First-principles data

1. monoclinic PtGe₂Te₂Se₂ (space group C2/m): r2SCAN+rVV10 shifted to the HSE06 gap refractive index at 589 nm (at 52° from a) 4.48, refractive index at 589 nm (at 26° from c) 4.80, refractive index at 589 nm (along b) 5.28
2. (H3O)ReO4 (space group P-1): r2SCAN+rVV10 shifted to the HSE06 gap refractive index at 589 nm (at 37° from a) 1.87, refractive index at 589 nm (at 39° from b) 1.91, refractive index at 589 nm (at 22° from c) 1.93
3. tetragonal CrFeRb₂F₆ (space group I4/mmm): r2SCAN+U shifted to the HSE06 gap refractive index at 589 nm (across c) 1.51, refractive index at 589 nm (along c) 1.53
4. monoclinic MnCl₂F (space group C2/m): r2SCAN+U shifted to the HSE06 gap refractive index at 589 nm (at 37° from a) 2.12, refractive index at 589 nm (at 26° from c) 2.85, refractive index at 589 nm (along b) 3.85
5. triclinic C₄H₈AgBF₄S₂ (space group P1̄): r2SCAN+rVV10 shifted to the HSE06 gap refractive index at 589 nm (at 44° from b) 1.71, refractive index at 589 nm (at 44° from c) 1.75, refractive index at 589 nm (at 29° from a) 1.78
6. rhombohedral Ti₅La₄Ba₂O₁₈ (space group R3m): r2SCAN shifted to the HSE06 gap refractive index at 589 nm (across c) 2.36, refractive index at 589 nm (along c) 2.31
7. monoclinic OsHgLa₂O₈ (space group C2/m): r2SCAN shifted to the HSE06 gap refractive index at 589 nm (along b) 2.95, refractive index at 589 nm (at 34° from a) 3.15, refractive index at 589 nm (at 39° from c) 3.39
8. orthorhombic OsNpCsO₆ (space group Imma): r2SCAN shifted to the HSE06 gap refractive index at 589 nm (along a) 4.06, refractive index at 589 nm (along b) 2.85, refractive index at 589 nm (along c) 2.99